crystal, symmetry, case, method, result, measured
TiSi3C4, P3m1, -, rSCAN, theoretical widest band gap in the vicinity of the Fermi level 1.043 eV; theoretical gap between the highest occupied and lowest unoccupied levels 1.043 eV, -
BiN₉, No. 2, -, DD-PBE0, theoretical widest band gap in the vicinity of the Fermi level 3.631 eV; theoretical gap between the highest occupied and lowest unoccupied levels 3.631 eV, -
chalcopyrite AgInSe₂, -, "Na_Ag center, 1/8 substitution", hybrid DFT (HSE06), theoretical widest band gap in the vicinity of the Fermi level 1.101 eV; theoretical gap between the highest occupied and lowest unoccupied levels 1.101 eV, "undoped AgInSe2 (chalcopyrite, I-42d): band gap = 1.24 eV"
TiSn₄S₇Se₃, No. 156, -, HSE06+D3(BJ), theoretical widest band gap in the vicinity of the Fermi level 0.991 eV; theoretical gap between the highest occupied and lowest unoccupied levels 0.991 eV, -
zinc-blende GaP, F-43m, "Se substituting for Ga, 1 in 16", DFT-PBEsol, theoretical widest band gap in the vicinity of the Fermi level 0.484 eV; theoretical gap between the highest occupied and lowest unoccupied levels 0.129 eV, "undoped GaP (zincblende, F-43m): band gap = 2.25 eV (300 K)"
Mg3Nb6O11, P-3m1, "Cr substituting for Mg (6-fold site), 1 in 6", hybrid DFT (HSE06), theoretical widest band gap in the vicinity of the Fermi level 0.631 eV; theoretical gap between the highest occupied and lowest unoccupied levels 0.000 eV; largest local magnetic moment (spin contribution) 2.803 μB, -
ordered Zr₀.₂Ti₀.₈S₂, No. 164, -, r2SCAN+D3(BJ), theoretical widest band gap in the vicinity of the Fermi level 0.304 eV; theoretical gap between the highest occupied and lowest unoccupied levels 0.304 eV, -
KFeSSe, No. 3, "neutral Vac_Se center, 32-atom host supercell", DFT (r2SCAN), theoretical widest band gap in the vicinity of the Fermi level 1.001 eV; theoretical gap between the highest occupied and lowest unoccupied levels 1.001 eV, -
Mg3V2O8, Cmce, "Pt substituting for V, 1 in 4", hybrid DFT (HSE06), theoretical widest band gap in the vicinity of the Fermi level 2.595 eV; theoretical gap between the highest occupied and lowest unoccupied levels 2.595 eV; net magnetic moment of the simulation cell (spin only) 1 μB; largest local magnetic moment (spin contribution) 0.408 μB, "undoped Mg3V2O8 (Cmce): optical gap = 3.85 eV (fundamental absorption boundary, optical absorption)"
MgScAg₂F₇, No. 44, "Br_F center (site 1 of 6), 1/28 substitution", DD-RSH-CAM, theoretical widest band gap in the vicinity of the Fermi level 6.521 eV; theoretical gap between the highest occupied and lowest unoccupied levels 6.521 eV, -
K2Cu3Ge5O14, P-1, -, r2SCAN+D3(BJ), theoretical widest band gap in the vicinity of the Fermi level 1.329 eV; theoretical gap between the highest occupied and lowest unoccupied levels 1.329 eV, -
PdSnS4, C2/m, "neutral S-on-Sn antisite, 36-atom cell", rVV10, theoretical widest band gap in the vicinity of the Fermi level 0.397 eV; theoretical gap between the highest occupied and lowest unoccupied levels 0.397 eV, -
Ga₂Al₂NP₃, No. 6, "As_N center (next to 2 Al and 2 Ga), 1/4 substitution", DD-r2SCANH, theoretical widest band gap in the vicinity of the Fermi level 1.551 eV; theoretical gap between the highest occupied and lowest unoccupied levels 1.551 eV, -
ordered In₀.₁₂₅Ga₀.₈₇₅P₀.₆₂₅As₀.₃₇₅, No. 6, "Si_Ga center (site 2 of 7), 1/28 substitution", r2SCAN+D3(BJ), theoretical widest band gap in the vicinity of the Fermi level 1.199 eV; theoretical gap between the highest occupied and lowest unoccupied levels 0.000 eV, -
cubic CaSiO₃ perovskite, No. 221, "Se_O center, 1/24 substitution", PBEsol+D3(BJ), theoretical widest band gap in the vicinity of the Fermi level 2.423 eV; theoretical gap between the highest occupied and lowest unoccupied levels 2.423 eV, -
Nb4Pt5Sn5, I-4, -, DFT (r2SCAN), theoretical widest band gap in the vicinity of the Fermi level 0.953 eV; theoretical gap between the highest occupied and lowest unoccupied levels 0.953 eV, -